Calculated properties

TaWSe<sub>4</sub> (P-6m2), uniaxial ε_[11-20] = +2%, ε<sub>⊥</sub> = 0 by PBE+D3(BJ) → mean nearest-neighbour (NN) spacing 2.564 Å, minimum first-shell coordination distance d<sub>min</sub> of Se 2.548 Å, first-shell Se bond distance (max.) 2.592 Å
ScNbO<sub>4</sub> (scandium orthoniobate) (Cmmm), in the unit cell of YNbO<sub>4</sub> by GGA-PBE → mean nearest-neighbour (NN) spacing 2.066 Å, avg. NN distance at the Sc site (6 neighbors) 2.215 Å
BiCl<sub>3</sub> (bismuth(III) chloride), ultrathin sheet, uniaxially strained in-plane by -0.8%, normal to a shortest lattice vector by GGA-PBE → mean nearest-neighbour (NN) spacing 2.750 Å, thickness between the outermost atoms 3.140 Å, minimum first-shell coordination distance d<sub>min</sub> of Cl 2.749 Å, first-shell Cl bond distance (max.) 2.752 Å, in-plane lateral strain 0.479 %
NbCrN<sub>2</sub> (P4/mmm), in the unit cell of NbVN<sub>2</sub> by GGA-PBEsol → mean nearest-neighbour (NN) spacing 2.118 Å, avg. NN distance at the Cr site (6 neighbors) 2.126 Å
Cd2STe (P3m1), +3% biaxial strain in the (0001) plane, other dimensions held by GGA-PBEsol → mean nearest-neighbour (NN) spacing 2.641 Å, minimum first-shell coordination distance d<sub>min</sub> of Te 2.800 Å, first-shell Te bond distance (max.) 2.852 Å
GaYAs<sub>2</sub> (P3m1), in the unit cell of GaYSb<sub>2</sub> by GGA-PBE → mean nearest-neighbour (NN) spacing 2.795 Å, avg. NN distance at the As site (4 neighbors) 2.868 Å
SiC<sub>4</sub> (R3m), +2% biaxial strain in (0001), no Poisson relaxation by GGA-PBE → mean nearest-neighbour (NN) spacing 1.629 Å, minimum first-shell coordination distance d<sub>min</sub> of C 1.528 Å, first-shell C bond distance (max.) 1.869 Å
Cs2LiInCl4 (P4mm), on the lattice of Cs2LiAgCl4 by GGA-PBEsol → mean nearest-neighbour (NN) spacing 2.675 Å, avg. NN distance at the In site (5 neighbors) 2.838 Å
GeSi<sub>2</sub>N<sub>4</sub> (Pm), uniaxial ε_[001] = +1.6%, ε<sub>⊥</sub> = 0 by GGA-PBEsol → mean nearest-neighbour (NN) spacing 1.763 Å, minimum first-shell coordination distance d<sub>min</sub> of Ge 1.799 Å, first-shell Ge bond distance (max.) 1.850 Å
Sr<sub>3</sub>CoIrO<sub>6</sub> (R-3c), +4.5% biaxial strain in (0001), no Poisson relaxation by GGA-PBEsol → mean nearest-neighbour (NN) spacing 2.180 Å, minimum first-shell coordination distance d<sub>min</sub> of O 2.039 Å, first-shell O bond distance (max.) 2.177 Å
ordered AlIn<sub>0.5</sub>Ga<sub>0.5</sub>O<sub>3</sub> (P-3m1), in the unit cell of Sc<sub>2</sub>InGaO<sub>6</sub> by LDA → mean nearest-neighbour (NN) spacing 2.011 Å, avg. NN distance at the Al site (5 neighbors) 1.956 Å
Sc3InN4 (R-3m), +2.4% uniaxial strain along [0001], other dimensions held by GGA-PBEsol → mean nearest-neighbour (NN) spacing 2.264 Å, minimum first-shell coordination distance d<sub>min</sub> of Sc 2.244 Å, first-shell Sc bond distance (max.) 2.273 Å